1. SrAg₂InGe (Imm2): r2SCAN meta-GGA ρλ figure of merit along the worst transport axis 21.3 ×10⁻¹⁶ Ω m²
2. YNi₃ZnAl (P2/m): r2SCAN meta-GGA ρλ figure of merit along the worst transport axis 14.2 ×10⁻¹⁶ Ω m²
3. La₂RhIrGa₄ (Amm2): r2SCAN meta-GGA ρλ figure of merit along the worst transport axis 17.3 ×10⁻¹⁶ Ω m²
4. CrNi₆Cu (P4/mmm): r2SCAN meta-GGA ρλ figure of merit along the worst transport axis 22.1 ×10⁻¹⁶ Ω m², transport spin polarisation 14 %
5. Zr2Mo3Co (P63/mmc): r2SCAN meta-GGA ρλ figure of merit along the worst transport axis 23.0 ×10⁻¹⁶ Ω m²
6. Ni₁₅SnGe₄ (P4/mmm): r2SCAN meta-GGA ρλ figure of merit along the worst transport axis 53.3 ×10⁻¹⁶ Ω m², transport spin polarisation 10 %
7. Sr₂Rh₂Ga (C2/c): r2SCAN meta-GGA ρλ figure of merit along the worst transport axis 31.3 ×10⁻¹⁶ Ω m²
8. HfTi₅In₄ (P4/mmm): r2SCAN meta-GGA ρλ figure of merit along the worst transport axis 172 ×10⁻¹⁶ Ω m²
9. FeNi₃ (R3̄m): r2SCAN meta-GGA ρλ figure of merit along the worst transport axis 11.5 ×10⁻¹⁶ Ω m², transport spin polarisation 44 %
10. Sr₂RhAg₂ (C2/m): r2SCAN meta-GGA ρλ figure of merit along the worst transport axis 40.3 ×10⁻¹⁶ Ω m²
11. Mg₄Zn₂In₅ (P2/m): r2SCAN meta-GGA ρλ figure of merit along the worst transport axis 12.5 ×10⁻¹⁶ Ω m²
12. YAgAl3 (I4mm): r2SCAN meta-GGA ρλ figure of merit along the worst transport axis 59.6 ×10⁻¹⁶ Ω m²
13. CuAu₅ (P4/mmm): r2SCAN meta-GGA ρλ figure of merit along the worst transport axis 9.32 ×10⁻¹⁶ Ω m²
14. LaMnCuC (P4/nmm): r2SCAN meta-GGA ρλ figure of merit along the worst transport axis 92.9 ×10⁻¹⁶ Ω m²
15. MgIn2Ga6 (P6/mmm): r2SCAN meta-GGA ρλ figure of merit along the worst transport axis 8.79 ×10⁻¹⁶ Ω m²
16. Ti₅NbRh₂ (I4/mmm): r2SCAN meta-GGA ρλ figure of merit along the worst transport axis 17.3 ×10⁻¹⁶ Ω m²
17. Sc₃Zn₇Ga₄ (C2/m): r2SCAN meta-GGA ρλ figure of merit along the worst transport axis 32.2 ×10⁻¹⁶ Ω m²
18. SrMgAg₂Au₄ (R3̄m): r2SCAN meta-GGA ρλ figure of merit along the worst transport axis 21.2 ×10⁻¹⁶ Ω m²
19. V₈AlGe₂ (C2/m): r2SCAN meta-GGA ρλ figure of merit along the worst transport axis 39.2 ×10⁻¹⁶ Ω m²
20. Mg₃CuSn (Pmma): r2SCAN meta-GGA ρλ figure of merit along the worst transport axis 16.1 ×10⁻¹⁶ Ω m²
21. Sc₂Mn₄Cu₃C₃ (C2/c): r2SCAN meta-GGA ρλ figure of merit along the worst transport axis 64.2 ×10⁻¹⁶ Ω m²
22. RhBi4 (P4/nbm): r²SCAN+rVV10 ρλ figure of merit along the worst transport axis 18.0 ×10⁻¹⁶ Ω m²
23. Ti₄Nb₄Al (Fmmm): r2SCAN meta-GGA ρλ figure of merit along the worst transport axis 31.1 ×10⁻¹⁶ Ω m²
24. Ca₂Ga₃Al₄Ge (P4̄m2): r2SCAN meta-GGA ρλ figure of merit along the worst transport axis 81.4 ×10⁻¹⁶ Ω m²